DFT (PBEsol) gives ZnGaAlSO3 (space group P1) an electron effective mass of 0.28 m_e. DFT-LDA gives InAl5P6 (space group R3) an electron effective mass of 0.32 m_e. r2SCAN meta-GGA gives ordered K2Si0.5Ge0.5As2 (space group I222) an electron effective mass of 1.15 m_e. DFT (PBEsol) gives NaLi7O4 (space group Imm2) an electron effective mass of 0.52 m_e. LDA+U gives Co3IrSb4Te4 (space group R3) (remark: doubtful: the gap is so narrow that the bands may be inverted) an electron effective mass of 1.38 m_e. r2SCAN meta-GGA gives CaAl2S4 (space group I422) (remark: doubtful) an electron effective mass of 0.56 m_e. MS1 gives ordered Na0.5K0.5TlBr2 (space group Cmmm) (remark: doubtful) an electron effective mass of 0.36 m_e. rVV10 predicts that Sc3BiSeTe5 (space group Cm) (remark: doubtful) has an electron effective mass of 0.67 m_e.